Simulation summary

We ran WC on Ge2 Si5 Sn1 in R3m (remark: doubtful: it includes the strain energy of another functional's geometry) and found that its ΔE_f is 0.08 eV per atom. We ran PET-OMAD-S (machine-learned potential) on chalcopyrite CdSnP₂ and found that its ΔE_f is -0.09 eV per atom. As measured, it has a formation enthalpy of -89.8 kJ/mol. We ran r²SCAN on Ba1 Hf1 S4 Sr1 in P2₁/m and found that its average electron effective mass is 0.64 m0. We ran HISS on Cl1 F1 Gd1 I1 in R3m and found that its magnetic moment per atom is 1.75 Bohr magnetons per atom. We ran LDA on Al3 Co1 Cu2 in C2/m and found that its computed energy gap is 0.00 eV. We ran r²SCAN on Ga1 N1 (uniaxial [11̄00] strain of -1.2%) and found that its lowest ω_opt(Γ) (< 0 if imaginary) is 138.4 cm^-1, its lattice thermal conductivity at 300 K, averaged over x, y and z is 243.0 W m⁻¹ K⁻¹, its basal-plane (⊥ c) lattice thermal conductivity at T = 300 K is 243.8 W m⁻¹ K⁻¹, its lattice thermal conductivity parallel to c (300 K) is 241.2 W m⁻¹ K⁻¹ and its mean phonon thermal conductivity κ_ph at 300 K, excluding phonon-isotope scattering is 336.5 W m⁻¹ K⁻¹. Measurements on Ga1 N1 (P63mc) find a thermal conductivity of 2 W/(cm K) (single crystal, 1e+18 carriers per cm³, in the basal plane, 298 K, n-type, laser flash) and a thermal conductivity of 2 W/(cm K) (single crystal, 1e+18 carriers per cm³, along c, 298 K, n-type, laser flash). Measurements on unstrained Ga1 N1 (P63mc) find a thermal conductivity of 2 W/(cm K) (approximate). We ran r2SCAN+SOC on Cu1 Mg1 Sc1 in Cmcm and found that its density of states N(E) averaged over approximately E_F ± 0.2 eV is 0.651 states/eV per atom. We ran HSE06 on Pt1 Ru1 Zn1 Zr1 in F4̄3m and found that its bulk modulus is 198 GPa. We ran GFN1-xTB (tight binding) on Ir1 Ru7 in Cmm2 and found that its lowest ω_opt(Γ) (< 0 if imaginary) is 94.14 cm^-1. When Ag1 Sb2 in P3̄m1 (keeping the CdSb₂ lattice) is calculated with PBEsol, the electron-phonon resistivity at 300 K is 25.0 micro-ohm cm. When Bi2 O1 Pb4 in I4/mmm is calculated with PBEsol, the elastic stiffness coefficient c33 is 100.5 GPa, the elastic stiffness coefficient c44 is 3.95 GPa and the Hill-averaged Poisson ratio is 0.380. We ran PBEsol on Al1 Ga2 Li3 O6 in C2/m and found that its transverse acoustic velocity v_T in polycrystalline form is 4.384 km s⁻¹ and its elastic-constant Debye temperature T_D is 706.6 K. When Ag2 S4 Si1 Sr1 in I222 is calculated with PBEsol, the computed minimum direct band gap is 0.930 eV. We ran HSE06 on WVN in P3m1 and found that its bulk modulus is 318 GPa. When P1 Sc2 in P4/nmm (keeping the Sc₂As lattice) is calculated with optB86b-vdW, the computed energy gap is 0.00 eV. We ran mBEEF on Bi1 Hf1 Ni1 in F4̄3m (ε_biax = -3% in the (110) plane) and found that its density of states N(E) averaged over approximately E_F ± 0.2 eV is 0.526 states/eV per atom, its average v_F is 5.068 10⁵ m/s, its E_strain is 19.57 meV/atom and its average in-plane stress (tensile positive) is -5.734 GPa.